Calculated properties

Task: estimate the GGA-PBEsol result for AlB2-type tantalum diboride (P6/mmm).
Answer: electronic DOS in a window of about ±0.4 eV centered on the Fermi energy 0.309 states/eV per atom